{"compound": "P4/mmm iron platinum (100)/P42/nmc zirconia(100) interface", "method": "r2SCAN+rVV10", "shortest distance across [Å]": 2.11, "interface dipole [eV]": 1.13}
{"compound": "Pbam Y4C5(010)/Fm-3m barium oxide (100) interface, lattice match 2", "method": "r2SCAN+rVV10", "shortest distance across [Å]": 2.11, "interface dipole [eV]": 1.28}
{"compound": "P4/mmm platinum manganese (101)/P63mc aluminum nitride (11-20) interface", "method": "r2SCAN+rVV10", "shortest distance across [Å]": 2.01, "interface dipole [eV]": 0.876}
{"compound": "P63/mmc Sr(0001) on F-43m BP(111)B", "method": "r2SCAN+rVV10", "shortest distance across [Å]": 3.04, "interface dipole [eV]": -1.83}
{"compound": "C2/m TaSb2(001) on P63mc AlN(10-10), fit 2", "method": "r2SCAN+rVV10", "shortest distance across [Å]": 2.13, "interface dipole [eV]": 0.336}
{"compound": "Fm-3m Co2MnSi(110)/Cmcm La3TaO7(001) interface", "method": "r2SCAN+rVV10", "shortest distance across [Å]": 1.76, "interface dipole [eV]": 1.38}
{"compound": "Pbcn FeAl3Si2(001)/P4/nmm strontium hydride bromide (001) interface", "method": "r2SCAN+rVV10", "shortest distance across [Å]": 2.94, "interface dipole [eV]": 0.490}
{"compound": "I4/mmm Ca4P2O(001)/Fd-3m silicon(100) interface, lattice match 3", "method": "r2SCAN+rVV10", "shortest distance across [Å]": 2.37, "interface dipole [eV]": -2.18}
{"compound": "Fm-3m potassium fluoride (100)/P-43m copper niobium sulfide (100) interface", "method": "r2SCAN+rVV10", "shortest distance across [Å]": 1.87}
{"compound": "Im-3m W(110) on F-43m BeSe(110)", "method": "r2SCAN+rVV10", "shortest distance across [Å]": 2.38, "interface dipole [eV]": 0.900}
{"compound": "Fm-3m Pt(100) on Fm-3m LiCl(100)", "method": "r2SCAN+rVV10", "shortest distance across [Å]": 2.59, "interface dipole [eV]": 1.40}
{"compound": "Fm-3m gold(110)/F-43m copper(I) iodide (110) interface", "method": "r2SCAN+rVV10", "shortest distance across [Å]": 2.54, "interface dipole [eV]": 0.0289}
{"compound": "Fm-3m silver(100)/I-43m tetracalcium trialuminate (100) interface", "method": "r2SCAN+rVV10", "shortest distance across [Å]": 2.32, "interface dipole [eV]": 2.19}
{"compound": "Fm-3m gold(100)/Fm-3m barium oxide (100) interface", "method": "r2SCAN+rVV10", "shortest distance across [Å]": 3.05, "interface dipole [eV]": 2.10}
{"compound": "Fm-3m copper(100)/Fm-3m sodium iodide (100) interface", "method": "r2SCAN+rVV10", "shortest distance across [Å]": 2.84, "interface dipole [eV]": 1.24}
{"compound": "Fm-3m CaF2(111) on P3121 AlAsO4(0001)", "method": "r2SCAN+rVV10", "shortest distance across [Å]": 1.74}
{"compound": "P21/m molybdenum ditelluride (001)/R-3 zinc hexafluorostannate (01-12) interface", "method": "r2SCAN+rVV10", "shortest distance across [Å]": 2.90, "interface dipole [eV]": -1.17}
{"compound": "Pmmn Ag3Sn(001)/P42/mnm titanium dioxide (100) interface", "method": "r2SCAN+rVV10", "shortest distance across [Å]": 2.17, "interface dipole [eV]": -0.981}
{"compound": "F-43m gallium arsenide (100)/Fd-3m zinc aluminate (100) interface, lattice match 2", "method": "r2SCAN+rVV10", "shortest distance across [Å]": 1.91}
{"compound": "P63/mmc thulium(10-11)/Pnma Sr2Sn(001) interface", "method": "r2SCAN+rVV10", "shortest distance across [Å]": 3.13, "interface dipole [eV]": 0.977}
{"compound": "P63/mmc La(0001) on Fm-3m CaF2(111), fit 2", "method": "r2SCAN+rVV10", "shortest distance across [Å]": 2.52, "interface dipole [eV]": 1.27}
{"compound": "Im-3m iron(100)/P42/mnm germanium dioxide (100) interface", "method": "r2SCAN+rVV10", "shortest distance across [Å]": 1.94, "interface dipole [eV]": -1.87}
{"compound": "C2/m Nb2Se(001) on Fm-3m NaCl(100)", "method": "r2SCAN+rVV10", "shortest distance across [Å]": 3.01, "interface dipole [eV]": 0.407}
{"compound": "R32 nickel subsulfide (10-11)/P42/mnm zinc antimonate (100) interface", "method": "r2SCAN+rVV10", "shortest distance across [Å]": 1.59, "interface dipole [eV]": -1.73}
{"compound": "R-3c LaAlO3(01-12) on Aem2 Bi2TeO5(100)", "method": "r2SCAN+rVV10", "shortest distance across [Å]": 2.11}
{"compound": "P213 PtAl(111)/F-43m boron arsenide (111)A interface, lattice match 4", "method": "r2SCAN+rVV10", "shortest distance across [Å]": 2.19, "interface dipole [eV]": 0.297}
{"compound": "R32 trinickel diselenide (10-11)/Fd-3m carbon(111) interface", "method": "r2SCAN+rVV10", "shortest distance across [Å]": 1.94}
{"compound": "Pm-3m ZrRh3(100)/Fm-3m magnesium oxide (100) interface", "method": "r2SCAN+rVV10", "shortest distance across [Å]": 2.35, "interface dipole [eV]": 1.71}
{"compound": "Fm-3m Au(110) on Cc Ga2S3(010)", "method": "r2SCAN+rVV10", "shortest distance across [Å]": 2.37}
{"compound": "P42/mnm molybdenum dioxide (100)/P42/nmc zirconia(001) interface, lattice match 2", "method": "r2SCAN+rVV10", "shortest distance across [Å]": 1.96, "interface dipole [eV]": 1.30}
{"compound": "Im-3m potassium(100)/Fm-3m lithium fluoride (100) interface", "method": "r2SCAN+rVV10", "shortest distance across [Å]": 3.09, "interface dipole [eV]": 0.937}
{"compound": "P63/mmc titanium(0001)/I41/a calcium tungstate (112) interface, lattice match 3", "method": "r2SCAN+rVV10", "shortest distance across [Å]": 1.93, "interface dipole [eV]": 1.01}